r²SCAN predicts that orthorhombic Pd6ZrMg5 [#71] has a L* of 82, a color coordinate a* of -2, a colour coordinate b* of 6 and a CIELAB chroma of 6.